First-principles data

[DFT (PBEsol)] TiCrN2 in P4/mmm, (110) surface, 8.3 Å film: avg. NN distance rNN = 2.016 angstrom, slab thickness d between the centres of the outermost atoms = 6.318 angstrom, minimum atomic pair distance r_min = 1.940 angstrom
[DFT (LDA)] AlRu, (110) film, about 8 Å thick, with Ga for the outermost Al: avg. NN distance rNN = 2.540 angstrom, height difference Δz between the highest and lowest atoms = 6.403 angstrom, separation between a replacement atom and the closest atom in the rest of the thin film = 2.564 angstrom
[DFT (PBEsol)] (0001)-oriented Sc1 Zn3 surface in P6_3/mmc, #194, d_slab = 4.3 Å: avg. NN distance rNN = 2.656 angstrom, slab thickness d between the centres of the outermost atoms = 2.502 angstrom, minimum atomic pair distance r_min = 2.620 angstrom
[PBE+D3(BJ)] Bi4 Sb2 Te9 in C2/m, #12, two-dimensional crystal, 2-layer: avg. NN distance rNN = 3.055 angstrom, height difference Δz between the highest and lowest atoms = 17.76 angstrom, mean spacing of neighbouring layers = 10.14 angstrom
[DFT (PBEsol)] (11-20)-oriented Ni1 Si4 Ti1 surface in R-3m, #166, d_slab = 3.6 Å: avg. NN distance rNN = 2.298 angstrom, slab thickness d between the centres of the outermost atoms = 2.097 angstrom, minimum atomic pair distance r_min = 2.235 angstrom
[DFT (PBE)] titania (TiO2) in Pnma, #62, (001)-oriented surface, d_slab = 18.1 Å: avg. NN distance rNN = 1.848 angstrom, slab thickness d between the centres of the outermost atoms = 16.77 angstrom, minimum atomic pair distance r_min = 1.788 angstrom
[DFT (PBE)] (001)-oriented Al4 Ti1 surface in Immm, #71, d_slab = 14.0 Å: avg. NN distance rNN = 2.788 angstrom, slab thickness d between the centres of the outermost atoms = 12.78 angstrom, minimum atomic pair distance r_min = 2.748 angstrom
[DFT (PBEsol)] CoAg in P-6m2, (11-20) surface, 8.0 Å film: avg. NN distance rNN = 2.437 angstrom, slab thickness d between the centres of the outermost atoms = 7.098 angstrom, minimum atomic pair distance r_min = 2.215 angstrom
[DFT (LDA)] (100)-oriented Al2 Ni1 Ta1 surface in I-4m2, #119, d_slab = 7.5 Å: avg. NN distance rNN = 2.489 angstrom, slab thickness d between the centres of the outermost atoms = 6.087 angstrom, minimum atomic pair distance r_min = 2.390 angstrom
[DFT (PBE)] Ca3SSe2 in P-6m2, (11-20) surface, 4.1 Å film: avg. NN distance rNN = 2.746 angstrom, slab thickness d between the centres of the outermost atoms = 2.224 angstrom, minimum atomic pair distance r_min = 2.697 angstrom
[PBE+D3(BJ)] Bi1 Sb1 Te3 in P2_1/m, #11, two-dimensional crystal, 1 monolayer: avg. NN distance rNN = 3.024 angstrom, height difference Δz between the highest and lowest atoms = 7.510 angstrom, unit-cell edge length a = 4.285 angstrom, lattice parameter b = 7.439 angstrom
[DFT (r2SCAN)] (010)-oriented O4 Si1 Sn1 surface in P2_12_12, #18, d_slab = 9.8 Å: avg. NN distance rNN = 1.759 angstrom, slab thickness d between the centres of the outermost atoms = 9.325 angstrom, minimum atomic pair distance r_min = 1.620 angstrom